DFT results

Task: estimate the PBE+D3(BJ) result for WMoSTe$_{2}$Se in Pmn2$_{1}$, No. 31 (+1.2% biaxial strain parallel to (010)).
Answer: longest distance from Mo to its first shell of neighbours 2.726 Å and strain normal to the (010) plane -0.543 %

Task: estimate the PBE+D3(BJ) result for WMo$_{4}$S$_{10}$ in Cm, No. 8 (+2% biaxial strain parallel to (100)).
Answer: longest distance from Mo to its first shell of neighbours 2.416 Å and strain normal to the (100) plane -0.862 %

Q: What does PBE+D3(BJ) give for Mo4S6SeTe in Pm (at 8 GPa)?
A: The longest distance from Mo to its first shell of neighbours is 2.668 Å and the change in volume is -9.636 %.

Task: estimate the PBEsol result for C1 Mo1 N3 Ti3 in Amm2 (-2% biaxial strain in the (001) plane).
Answer: longest distance from Mo to its first shell of neighbours 2.284 Å and strain normal to the (001) plane 1.161 %

Q: What does rVV10 give for WMoTe$_{4}$ in Pmma, No. 51 (uniaxial strain ∥ [001]: +1%)?
A: The longest distance from Mo to its first shell of neighbours is 2.776 Å and the mean transverse strain is -0.220 %.

Q: What does PBE give for Mo$_{3}$Fe$_{3}$Ge$_{2}$ in Pmmm, No. 47 (uniaxial strain ∥ [100]: -4.5%)?
A: The longest distance from Mo to its first shell of neighbours is 2.976 Å and the mean transverse strain is 1.920 %.

Q: What does PBEsol give for MoFe$_{2}$B$_{4}$ in Immm, No. 71 (uniaxial strain ∥ [001]: -0.75%)?
A: The longest distance from Mo to its first shell of neighbours is 2.442 Å and the mean transverse strain is 0.202 %.

Task: estimate the r2SCAN result for W$_{2}$MoSi$_{6}$ in C222, No. 21.
Answer: longest distance from Mo to its first shell of neighbours 2.677 Å

Q: What does PBE+D3(BJ) give for W$_{2}$Mo$_{2}$Se$_{7}$Te in Pm, No. 6 (-2% biaxial strain parallel to (001))?
A: The longest distance from Mo to its first shell of neighbours is 2.523 Å and the strain normal to the (001) plane is 0.856 %.

Task: estimate the PBE+D3(BJ) result for Mo3 Re1 S8 in Imm2 (+2.4% uniaxial strain along [100]).
Answer: longest distance from Mo to its first shell of neighbours 2.424 Å and mean transverse strain -0.546 %

Task: estimate the PBE+D3(BJ) result for Mo3 Re1 S7 Te1 in Cm (+0.75% biaxial strain in the (100) plane).
Answer: longest distance from Mo to its first shell of neighbours 2.433 Å and strain normal to the (100) plane -0.385 %

Q: What does PBE give for Ti$_{3}$MoCo$_{2}$ in Fmm2, No. 42 (uniaxial strain ∥ [100]: +1%)?
A: The longest distance from Mo to its first shell of neighbours is 3.192 Å and the mean transverse strain is -0.284 %.

Task: estimate the PBEsol result for MoGa4 in Immm (at 8 GPa).
Answer: longest distance from Mo to its first shell of neighbours 2.794 Å and change in volume -5.952 %

Q: What does r2SCAN give for MoW$_{2}$O$_{9}$ in Cmmm, No. 65?
A: The longest distance from Mo to its first shell of neighbours is 1.898 Å.

Task: estimate the rev-vdW-DF2 result for ZrMoS$_{4}$ in P2/m, No. 10 (at a pressure of 2 GPa).
Answer: longest distance from Mo to its first shell of neighbours 2.443 Å and change in volume -4.051 %

Task: estimate the PBEsol result for WMo in Ama2, No. 40.
Answer: longest distance from Mo to its first shell of neighbours 3.083 Å